Computed values

3C-SiC (F-43m), B on Si's site next to a vacancy of Si, 3C polytype, charge -1, spin 1, about Cs symmetry, nucleus: C with 1 B at 1.79 Å and 3 Si at 1.88 Å, 6.25 Å from the atom with the most spin by r2SCAN on HSE06 geometries (remark: the ground state is unsure; may be spin-contaminated) => integrated spin magnetization in the atom's Voronoi volume -0.032 electrons
monoclinic HfO2, W-Sr pair (W_Hf–Sr_Hf), charge -1, spin 1/2, about C1 symmetry, nucleus: W with 7 O at 1.88 to 2.23 Å, part of the defect and with the most spin by r2SCAN on HSE06 geometries => integrated spin magnetization in the atom's Voronoi volume 0.719 electrons
low quartz (SiO2), Sn-Ge pair (Sn_Si–Ge_Si), charge -1, spin 1/2, about C1 symmetry, nucleus: Si with 4 O at 1.58 to 1.63 Å, 3.34 Å from the atom with the most spin by DD-PBE0 on HSE06 geometries (remark: a lower, rearranged state exists) => integrated spin magnetization in the atom's Voronoi volume 0.003 electrons
zinc blende GaAs, vacancy-Te pair (V_Ga–Te_As), charge -1, spin 1/2, about Cs symmetry, nucleus: Te with 3 Ga at 2.63 to 2.65 Å, part of the defect, 3.71 Å from the atom with the most spin by r2SCAN on HSE06 geometries (remark: sensitive to the k-mesh) => integrated spin magnetization in the atom's Voronoi volume 0.008 electrons
wurtzite AlN (P63mc), N-Si pair (N_i–Si_Al), charge +1, spin 1/2, about Cs symmetry, nucleus: Al with 5 N at 1.90 to 2.17 Å, 2.17 Å from the atom with the most spin by DFT-HSE06 => integrated spin magnetization in the atom's Voronoi volume -0.003 electrons, integrated s spin density inside the atomic PAW sphere -0.001 electrons, net p-electron spin within the atom's projector augmented-wave sphere -0.002 electrons, d-projected spin magnetization within the atom's PAW sphere -0.001 electrons
diamond cubic Si, Te-Se pair (Te_Si–Se_Si), charge +1, spin 1/2, about C3v symmetry, nucleus: Si with 3 Si at 2.33 to 2.34 Å and 1 Se at 2.41 Å, with the most spin, mean of 3 alike by PBEsol on HSE06 geometries (remark: probably depends on the cell's size; sensitive to the k-mesh) => integrated spin magnetization in the atom's Voronoi volume 0.074 electrons
hexagonal La2O3 (P-3m1), substitutional Ni on the La site (Ni_La), charge -2, spin 1/2, about C1 symmetry, nucleus: La with 7 O at 2.37 to 2.74 Å and 1 Ni at 3.00 Å, 3.0 Å from the atom with the most spin by PBEsol on HSE06 geometries => integrated spin magnetization in the atom's Voronoi volume -0.008 electrons
alpha-GaN, substitutional Mn on the Ga site (Mn_Ga), charge +1, spin 3/2, about Cs symmetry, nucleus: Mn with 4 N at 1.87 to 1.91 Å, part of the defect and with the most spin by DD-PBE0 on HSE06 geometries => integrated spin magnetization in the atom's Voronoi volume 2.992 electrons
3C-GaP, vacancy-Mg pair (V_P–Mg_Ga), charge +1, spin 1/2, about C3v symmetry, nucleus: P with 3 Ga at 2.32 to 2.35 Å and 1 Mg at 2.46 Å, 4.65 Å from the atom with the most spin, mean of 3 alike by DFT-HSE06 (remark: this charge is never the stable one) => integrated spin magnetization in the atom's Voronoi volume 0.011 electrons, net p-electron spin within the atom's projector augmented-wave sphere 0.006 electrons
HfZrO4 (Pc), La on Hf's site next to Ta on Hf's site, polar orthorhombic phase, Hf and Zr in alternate (001) planes, charge +1, spin 1/2, about C1 symmetry, nucleus: Ta with 7 O at 1.87 to 2.27 Å, part of the defect, 3.75 Å from the atom with the most spin by DD-PBE0 on HSE06 geometries (remark: a lower, rearranged state exists) => integrated spin magnetization in the atom's Voronoi volume 0.000 electrons
Ge-I, Mn interstitial (Mn_i), at the measured lattice, charge +2, spin 5/2, about Td symmetry, nucleus: Ge with 4 Ge at 2.45 to 2.52 Å and 1 Mn at 2.58 Å, 2.58 Å from the atom with the most spin, mean of 4 alike by r2SCAN on HSE06 geometries => integrated spin magnetization in the atom's Voronoi volume 0.040 electrons
monoclinic ZrO2 (P21/c), Y-F pair (Y_Zr–F_O), charge -1, spin 1/2, on the O site with 3 Zr at a mean 2.09 Å, about C1 symmetry, nucleus: Zr with 6 O at 2.09 to 2.30 Å and 1 F at 2.18 Å, with the most spin by PBEsol on HSE06 geometries => integrated spin magnetization in the atom's Voronoi volume 0.245 electrons
HfSiO4 (I41/amd), vacancy-Ti pair (V_Si–Ti_Hf), charge -3, spin 1/2, about Cs symmetry, nucleus: Si with 4 O at 1.62 to 1.63 Å, 3.72 Å from the atom with the most spin by PBEsol on HSE06 geometries => integrated spin magnetization in the atom's Voronoi volume 0.012 electrons
cubic diamond (C), vacancy-Al pair (V_C–Al_C), charge -1, spin 1, about D3d symmetry, nucleus: C with 4 C at 1.51 to 1.55 Å, 1.51 Å from the atom with the most spin, mean of 12 alike by r2SCAN on HSE06 geometries => integrated spin magnetization in the atom's Voronoi volume 0.007 electrons
cubic Y2O3, Zr-F pair (Zr_Y–F_O), charge +1, spin 1/2, on the Y site with 6 O at a mean 2.28 Å, about C1 symmetry, nucleus: Zr with 5 O at 2.06 to 2.25 Å, part of the defect and with the most spin by DFT-HSE06 => integrated spin magnetization in the atom's Voronoi volume 0.468 electrons, integrated s spin density inside the atomic PAW sphere 0.057 electrons, net p-electron spin within the atom's projector augmented-wave sphere 0.001 electrons, d-projected spin magnetization within the atom's PAW sphere 0.246 electrons, Nf↑ − Nf↓ in the atom's PAW sphere 0.001 electrons
rutile SnO2 (P42/mnm), Co on Sn's site, charge 0, spin 1/2, about D2h symmetry, nucleus: Sn with 6 O at 2.06 to 2.09 Å, 3.68 Å from the atom with the most spin, mean of 4 alike by DFT-HSE06 => integrated spin magnetization in the atom's Voronoi volume 0.001 electrons, integrated s spin density inside the atomic PAW sphere 0.001 electrons, d-projected spin magnetization within the atom's PAW sphere -0.001 electrons
zincite (ZnO), vacancy-Cu pair (V_O–Cu_Zn), charge 0, spin 1/2, about Cs symmetry, nucleus: Cu with 3 O at 1.91 to 1.95 Å, part of the defect and with the most spin by PBEsol on HSE06 geometries (remark: this charge is never the stable one; not a gapped ground state in this method) => integrated spin magnetization in the atom's Voronoi volume 0.457 electrons
ZB InP, vacancy-N pair (V_In–N_P), charge -2, spin 1/2, about Cs symmetry, nucleus: P with 3 In at 2.52 to 2.53 Å, 3.99 Å from the atom with the most spin, mean of 2 alike by DD-PBE0 on HSE06 geometries => integrated spin magnetization in the atom's Voronoi volume 0.028 electrons
rock salt MgO, vacancy-Ti pair (V_Mg–Ti_Mg), charge +1, spin 1/2, about Cs symmetry, nucleus: Ti with 6 O at 1.87 to 2.11 Å, part of the defect, 4.57 Å from the atom with the most spin by DD-PBE0 on HSE06 geometries (remark: HSE06, which gave the structure, may spread the hole too far) => integrated spin magnetization in the atom's Voronoi volume 0.000 electrons
zinc blende SiGe (F-43m), substitutional Ag on the Si site (Ag_Si), an ordered alloy, charge 0, spin 1/2, about Cs symmetry, nucleus: Si with 4 Ge at 2.37 to 2.41 Å, 2.37 Å from the atom with the most spin, mean of 2 alike by r2SCAN on HSE06 geometries (remark: not the lowest state that a search found; not HSE06's ground state; may be spin-contaminated; sensitive to the k-mesh) => integrated spin magnetization in the atom's Voronoi volume 0.034 electrons
tetragonal SrTiO3 (I4/mcm), Os on Ti's site, charge +3, spin 1/2, about C1 symmetry, nucleus: Ti with 6 O at 1.86 to 2.11 Å, 4.0 Å from the atom with the most spin, mean of 2 alike by DFT-HSE06 (remark: some of the distortion may be the host's own) => integrated spin magnetization in the atom's Voronoi volume 0.000 electrons
bixbyite In2O3 (Ia-3), N on O's site next to Sn on In's site, charge +1, spin 1/2, on the In site with 6 O at a mean 2.18 Å, about C1 symmetry, nucleus: Sn with 5 O at 2.07 to 2.11 Å and 1 N at 2.12 Å, part of the defect, 2.12 Å from the atom with the most spin by DFT-HSE06 => integrated spin magnetization in the atom's Voronoi volume -0.006 electrons, integrated s spin density inside the atomic PAW sphere -0.007 electrons, net p-electron spin within the atom's projector augmented-wave sphere -0.008 electrons, d-projected spin magnetization within the atom's PAW sphere 0.001 electrons, Nf↑ − Nf↓ in the atom's PAW sphere 0.003 electrons
sapphire (Al2O3), Au interstitial (Au_i), charge 0, spin 1/2, about C1 symmetry, nucleus: Al with 5 O at 1.77 to 1.99 Å, 2.41 Å from the atom with the most spin by PBEsol on HSE06 geometries (remark: this charge is never the stable one) => integrated spin magnetization in the atom's Voronoi volume 0.032 electrons
sinoite (Si2N2O), Al-Al pair (Al_Si–Al_Si), charge 0, spin 1, about C1 symmetry, nucleus: Si with 1 O at 1.61 Å and 3 N at 1.70 to 1.76 Å, 4.35 Å from the atom with the most spin by DD-PBE0 on HSE06 geometries => integrated spin magnetization in the atom's Voronoi volume -0.004 electrons
beta-Si3N4 (P63/m), substitutional Rh on the Si site (Rh_Si), charge 0, spin 1/2, about Cs symmetry, nucleus: Rh with 4 N at 1.84 to 2.00 Å, part of the defect and with the most spin by PBEsol on HSE06 geometries => integrated spin magnetization in the atom's Voronoi volume 0.511 electrons